Crystal  Symmetry  System  Theory  Remark  Energy relative to the Cmcm phase [meV per atom]
NaCuO₂  Cmc2₁  -  WC  doubtful: it includes the strain energy of another functional's geometry  52.06
cubic perovskite CaTiO₃  -  relaxed from Cmmm  WC  doubtful: it includes the strain energy of another functional's geometry  54.29
NaOH  Pbcm  -  PBEsol  -  -2.68
SiO₂  P6₂22  -  LDA  -  -10.77
BaWO₄  I4₁/amd  -  PBE  doubtful: it includes the strain energy of another functional's geometry  -110.0
rock-salt SnS  Fm-3m  -  PBEsol  -  27.88
rock-salt SnTe  Fm3̄m  -  PW91  doubtful: it includes the strain energy of another functional's geometry  -43.29
YSi  Pm3̄m  -  PBEsol  doubtful: it includes the strain energy of another functional's geometry  443.7